B3LYP-D4/C-PCM run on first transition state in the aqueous cleavage of the Ge-O bond of Ge(OH)F2-OSiH3 (a cluster model of SiGe's oxide) by H3PO4, 3 further explicit waters, etchant at 1 mol/L, associative path; at this point: Ge-O forms and H transfer finished: Ge–O distance to the leaving group = 1.755 Å, magnitude of the imaginary frequency ν‡ = 370 cm^-1, bond-forming Ge–O distance = 2.232 Å, angle between the forming bond and the leaving-group bond = 84 degrees